Calculated properties

AlHfC$_{2}$ in P4/mmm by DFT-r2SCAN (remark: without LO-TO splitting) -> ω$_{max}$(Γ) 669 cm^-1
Y$_{6}$Ge$_{2}$TeSe$_{3}$ in C2 by DFT-r2SCAN -> mean atomic volume 25.5 Å³/atom
LiFeF4 in Cmmm, +0.8% uniaxial strain along [100] by r2SCAN+rVV10 -> highest spin magnetic moment among all atomic sites 4.116 μ_B, elastic strain energy 0.372 meV per atom, uniaxial stress (+ tensile, − compressive) 1.399 GPa
niobium diphosphide in C2/m, +1% biaxial strain in the (001) plane, other dimensions held by DFT-r2SCAN -> calculated band gap 0.00 eV
Ru4Al3Ge in Pmmm by DFT-PBEsol -> D(E) averaged from about 0.2 eV below to about 0.2 eV above E$_{F}$ 0.687 states/eV per atom, G$_{H}$ 115.7 GPa, VRH-averaged elastic modulus E 296.7 GPa, Hill-averaged Poisson ratio 0.282, isotropic aggregate V$_{P}$ 6.590 km/s, transverse elastic wave velocity in the polycrystal 3.631 km/s
Sc$_{3}$As$_{2}$S in P$\bar{3}$m1, +3.6% biaxial strain in the (0001) plane by DFT (LDA) -> mean atomic volume 19.1 Å³/atom
AlCu$_{4}$ in C2/m by DFT-HSE06 -> calculated band gap 0.00 eV
L12 TaIr3 in Pm-3m by DFT-PBEsol -> D(E) averaged from about 0.2 eV below to about 0.2 eV above E$_{F}$ 0.361 states/eV per atom, average Fermi velocity 6.129 10⁵ m/s